{"formula": "Na₂Pb₃ZrS₆", "sg": "C2/m", "xc": "HSE06 hybrid DFT", "theoretical band-gap energy [eV]": 2.00}
{"formula": "Ba₂Sr₃CaTe₆", "sg": "C2/m", "xc": "HSE06 hybrid DFT", "theoretical band-gap energy [eV]": 2.32}
{"formula": "Ba₇Cu₃H₁₇", "sg": "P31c", "xc": "HSE06 hybrid DFT", "theoretical band-gap energy [eV]": 2.43}
{"formula": "Sr2MgSn8", "sg": "P4/mmm", "xc": "r2SCAN meta-GGA", "theoretical band-gap energy [eV]": 0.00}
{"formula": "ErMnNi₄", "sg": "F4̄3m", "xc": "r2SCAN meta-GGA", "remark": "4f levels left out", "theoretical band-gap energy [eV]": 0.00}
{"formula": "Zr₂AuC", "sg": "Cmcm", "xc": "r2SCAN meta-GGA", "theoretical band-gap energy [eV]": 0.00}
{"formula": "BaTa₂O₆ (barium metatantalate)", "sg": "P3̄1m", "xc": "HSE06 hybrid DFT", "theoretical band-gap energy [eV]": 5.96, "experiment": "BaTa2O6 (orthorhombic): band gap 4.1 eV"}
{"formula": "RbLiScF₅", "sg": "C2/c", "xc": "HSE06 hybrid DFT", "theoretical band-gap energy [eV]": 9.10}
{"formula": "Ni₅GaAl₂", "sg": "I4/mmm", "xc": "r2SCAN meta-GGA", "theoretical band-gap energy [eV]": 0.00}
{"formula": "Ba₄YBi₃O₁₂", "sg": "Im3̄m", "xc": "HSE06 hybrid DFT", "theoretical band-gap energy [eV]": 0.00}
{"formula": "Cs₂CaCuCl₆", "sg": "I4/mmm", "xc": "HSE06 hybrid DFT", "theoretical band-gap energy [eV]": 2.52}
{"formula": "Hf₅In₃B", "sg": "P6₃/mcm", "xc": "r2SCAN meta-GGA", "theoretical band-gap energy [eV]": 0.00}
{"formula": "MnZn₁₅", "sg": "P6̄m2", "xc": "r2SCAN meta-GGA", "theoretical band-gap energy [eV]": 0.00}
{"formula": "C₁₂H₁₄O₆", "sg": "C222₁", "xc": "HSE06 hybrid DFT", "theoretical band-gap energy [eV]": 5.06}
{"formula": "Nb4SnC2As", "sg": "P-6m2", "xc": "r2SCAN meta-GGA", "theoretical band-gap energy [eV]": 0.00}
{"formula": "Bi₂FePd₃O₈", "sg": "P1̄", "xc": "HSE06 hybrid DFT", "theoretical band-gap energy [eV]": 0.00}
{"formula": "CaOsSi", "sg": "P4/nmm", "xc": "r2SCAN meta-GGA", "theoretical band-gap energy [eV]": 0.00}
{"formula": "Ag₂SeF₆", "sg": "C2/m", "xc": "HSE06 hybrid DFT", "theoretical band-gap energy [eV]": 3.91}
{"formula": "Cs₄NaPa₃Se₈", "sg": "R3̄m", "xc": "HSE06 hybrid DFT", "remark": "HSE06 closes the semilocal gap, though in our runs on magnetic salts it nearly always widened so narrow a gap, so its electrons may have settled in another state", "theoretical band-gap energy [eV]": 0.00}
{"formula": "K₂TlNpCl₆", "sg": "P2₁/c", "xc": "HSE06 hybrid DFT", "theoretical band-gap energy [eV]": 3.67}
{"formula": "HgPuO₂(TeO₃)₂", "sg": "C2/m", "xc": "HSE06 hybrid DFT", "theoretical band-gap energy [eV]": 2.89}
{"formula": "Li₈OBr₃Cl₃", "sg": "R3̄m", "xc": "HSE06 hybrid DFT", "theoretical band-gap energy [eV]": 5.55}
{"formula": "K₃CmO₃", "sg": "Imma", "xc": "HSE06 hybrid DFT", "theoretical band-gap energy [eV]": 1.92}
{"formula": "H₂Se (hydrogen selenide)", "sg": "Pbcm", "xc": "HSE06 hybrid DFT", "theoretical band-gap energy [eV]": 4.69}
{"formula": "Y₂W₂O₇", "sg": "C2/m", "xc": "HSE06 hybrid DFT", "theoretical band-gap energy [eV]": 0.98}
{"formula": "Fr₂RbTlCl₆", "sg": "Fm3̄m", "xc": "HSE06 hybrid DFT", "theoretical band-gap energy [eV]": 3.81}
{"formula": "Rb₂CaGeI₆", "sg": "Fm3̄m", "xc": "HSE06 hybrid DFT", "theoretical band-gap energy [eV]": 3.38}
{"formula": "MgPTe₃", "sg": "R3̄", "xc": "r2SCAN+rVV10", "theoretical band-gap energy [eV]": 1.38}
{"formula": "CsYP₄O₁₂", "sg": "P2₁/c", "xc": "HSE06 hybrid DFT", "theoretical band-gap energy [eV]": 7.66}
{"formula": "FeOCl-type titanium nitride iodide", "xc": "HSE06 hybrid DFT", "theoretical band-gap energy [eV]": 0.54}
{"formula": "C10H6AgNO2", "sg": "P-1", "xc": "HSE06 hybrid DFT", "theoretical band-gap energy [eV]": 3.02}
{"formula": "K₂BiF₈", "sg": "C2/m", "xc": "HSE06 hybrid DFT", "theoretical band-gap energy [eV]": 3.84}